Task: estimate the PBEsol result for SnGeSi (space group C2/m).
Answer: enthalpy of formation 0.07 eV/atom

Q: What does RPA@r²SCAN give for Pd2GeSi (space group P4mm) (remark: doubtful: it includes the strain energy of another functional's geometry)?
A: The enthalpy of formation is -0.39 eV/atom.

Q: What does PBEsol give for Sc6Ga2N (space group Fm-3m)?
A: The enthalpy of formation is -0.83 eV/atom.

Task: estimate the r²SCAN+SOC result for TaMo intermetallic (space group Cmme).
Answer: enthalpy of formation -0.08 eV/atom

Q: What does r²SCAN+SOC give for the zirconium molybdenum nitride ZrMo2N3 (space group P4/nmm)?
A: The enthalpy of formation is -0.78 eV/atom.

Task: estimate the OFR2 result for chalcopyrite MgGeAs2.
Answer: enthalpy of formation -0.29 eV/atom

Q: What does HSE06 give for MoCu (space group P21/m) (remark: doubtful: it includes the strain energy of another functional's geometry)?
A: The enthalpy of formation is 0.27 eV/atom.

Task: estimate the PBEsol result for Zr3Cu2AuAl3 intermetallic (space group P-62m).
Answer: enthalpy of formation -0.51 eV/atom

Q: What does RPA@r²SCAN give for BaAu2 intermetallic (space group P6/mmm)?
A: The enthalpy of formation is -0.72 eV/atom.

Task: estimate the TM result for RhCu5 intermetallic (space group R32) (remark: doubtful: it includes the strain energy of another functional's geometry).
Answer: enthalpy of formation 0.04 eV/atom

Task: estimate the RPA@r²SCAN result for MgTiTeO6 (space group P312).
Answer: enthalpy of formation -2.25 eV/atom

Task: estimate the r2SCAN result for the silver zirconium chloride Ag2ZrCl6 (space group R-3).
Answer: enthalpy of formation -1.46 eV/atom

Q: What does LDA give for the zirconium scandium carbide Zr4Sc2C3 (space group C2/m)?
A: The enthalpy of formation is -0.63 eV/atom.

Task: estimate the PBEsol result for A15 V3Sb.
Answer: enthalpy of formation -0.27 eV/atom

Task: estimate the r²SCAN+D3(BJ)-ATM result for YTiN2 (space group R-3m).
Answer: enthalpy of formation -1.90 eV/atom

Task: estimate the PBEsol+D3 result for AgAlSeTe (space group I2_12_12_1).
Answer: enthalpy of formation -0.40 eV/atom

Task: estimate the r2SCAN result for the niobium cobalt nickel silicide Nb2Co3NiSi4 (space group C222).
Answer: enthalpy of formation -0.52 eV/atom

Q: What does PET-MAD-S 1.6 (machine-learned potential) give for SrLaCuIn intermetallic (space group F-43m)?
A: The enthalpy of formation is -0.27 eV/atom.

Q: What does SG4 give for TaNb2AsBi2 (space group Imm2)?
A: The enthalpy of formation is 0.02 eV/atom.

Q: What does PET-OMat-S (machine-learned potential) give for Ta2TiMo3 intermetallic (space group P4/mmm)?
A: The enthalpy of formation is -0.13 eV/atom.

Task: estimate the r2SCAN result for BaCaZn2Ge2 (space group Imm2).
Answer: enthalpy of formation -0.57 eV/atom

Task: estimate the optB88-vdW result for Sr2PdCu intermetallic (space group R3m).
Answer: enthalpy of formation -0.41 eV/atom

Task: estimate the TM result for the platinum antimonide Pt4Sb (space group I4/m).
Answer: enthalpy of formation -0.15 eV/atom

Task: estimate the PBEsol result for the magnesium zinc oxide Mg2Zn3O5 (space group I4/mmm).
Answer: enthalpy of formation -1.93 eV/atom

Q: What does HSE06 give for the titanium carbide Ti3C2 (space group C2/m) (remark: doubtful: it includes the strain energy of another functional's geometry)?
A: The enthalpy of formation is -0.96 eV/atom.

Task: estimate the r²SCAN+rVV10 result for K2ScSbTe3S (space group Pm) (remark: doubtful: it includes the strain energy of another functional's geometry).
Answer: enthalpy of formation -1.13 eV/atom

Q: What does PET-MAD-S 1.6 (machine-learned potential) give for In4P3As (space group Amm2)?
A: The enthalpy of formation is -0.37 eV/atom.

Task: estimate the r²SCAN+rVV10+SOC result for Pb2Zn2BiSbF2 (space group P4mm).
Answer: enthalpy of formation -0.84 eV/atom

Task: estimate the LAK result for V4CN3 (space group Pmm2).
Answer: enthalpy of formation -0.98 eV/atom

Task: estimate the MACE-MPA-0 (machine-learned potential) result for the magnesium titanium oxide MgTi2O4 (space group Cmcm).
Answer: enthalpy of formation -2.95 eV/atom

In experiments on Zn2SiO4 (R-3), the formation enthalpy is -1636.7 kJ/mol (298 K).
Q: What does PBEsol+D3(BJ) give for Zn2SiO4 (space group I-42d) (remark: doubtful: it includes the strain energy of another functional's geometry)?
A: The enthalpy of formation is -2.08 eV/atom.

Task: estimate the PBEsol result for the niobium tungsten titanium oxide NbWTiO9 (space group P3m1) (remark: doubtful: the cell isn't fully relaxed).
Answer: enthalpy of formation -2.01 eV/atom